BH2 adsorbed on Ru(0001) precovered with hexafluoroacetylacetonate at 1.3 per nm², 1.59 nm² cell, hfac: hexafluoroacetylacetonate by rev-vdW-DF2 → d_min(B–Ru), adsorbate B to surface Ru 2.07 Å, d_min(H–Ru), adsorbate H to surface Ru 1.85 Å, maximum B-H bond length within the adsorbate 1.32 Å